{"formula": "S2SrZn", "sg": "Pnma", "xc": "r2SCAN", "mean Bader charge on strontium atoms [e]": 1.55, "mean Bader charge on zinc atoms [e]": 0.93, "mean Bader charge on sulfur atoms [e]": -1.24}
{"formula": "Li4O6PbSn", "sg": "C2", "xc": "r2SCAN", "mean Bader charge on lithium atoms [e]": 0.91, "mean Bader charge on lead atoms [e]": 2.06, "mean Bader charge on tin atoms [e]": 2.48, "mean Bader charge on oxygen atoms [e]": -1.36}
{"formula": "Cs2KPo4Ta", "sg": "I-42m", "xc": "r2SCAN+rVV10", "mean Bader charge on cesium atoms [e]": 0.74, "mean Bader charge on potassium atoms [e]": 0.80, "mean Bader charge on tantalum atoms [e]": 1.31, "mean Bader charge on polonium atoms [e]": -0.90}
{"formula": "Cu2S12V7", "sg": "P-1", "xc": "r2SCAN", "mean Bader charge on copper atoms [e]": 0.68, "mean Bader charge on vanadium atoms [e]": 1.50, "mean Bader charge on sulfur atoms [e]": -0.99}
{"formula": "OZr4", "sg": "R-3", "xc": "r2SCAN", "mean Bader charge on zirconium atoms [e]": 0.37, "mean Bader charge on oxygen atoms [e]": -1.50}
{"formula": "Fe2La3Ru4", "sg": "P-1", "xc": "r2SCAN", "mean Bader charge on lanthanum atoms [e]": 1.20, "mean Bader charge on iron atoms [e]": 0.00, "mean Bader charge on ruthenium atoms [e]": -0.90}
{"formula": "Na8PoSb2", "sg": "Immm", "xc": "r2SCAN+rVV10", "mean Bader charge on sodium atoms [e]": 0.79, "mean Bader charge on antimony atoms [e]": -2.29, "mean Bader charge on polonium atoms [e]": -1.72}
{"formula": "CuPd4Sb", "sg": "Cmmm", "xc": "r2SCAN", "mean Bader charge on palladium atoms [e]": -0.25, "mean Bader charge on copper atoms [e]": 0.28, "mean Bader charge on antimony atoms [e]": 0.71}
{"formula": "Ag4Ge4Y3", "sg": "Immm", "xc": "r2SCAN", "mean Bader charge on yttrium atoms [e]": 1.70, "mean Bader charge on silver atoms [e]": -0.41, "mean Bader charge on germanium atoms [e]": -0.86}
{"formula": "SrCoIrO6", "sg": "P312", "xc": "r2SCAN+U", "mean Bader charge on strontium atoms [e]": 1.71, "mean Bader charge on cobalt atoms [e]": 1.58, "mean Bader charge on iridium atoms [e]": 2.37, "mean Bader charge on oxygen atoms [e]": -0.94}
{"formula": "CrO6Sr2Ta", "sg": "I4/m", "xc": "r2SCAN+U", "mean Bader charge on strontium atoms [e]": 1.63, "mean Bader charge on chromium atoms [e]": 1.91, "mean Bader charge on tantalum atoms [e]": 2.96, "mean Bader charge on oxygen atoms [e]": -1.36}
{"formula": "C9H9Br3", "sg": "P-1", "xc": "r2SCAN+rVV10", "mean Bader charge on carbon atoms [e]": -0.02, "mean Bader charge on hydrogen atoms [e]": 0.05, "mean Bader charge on bromine atoms [e]": -0.09}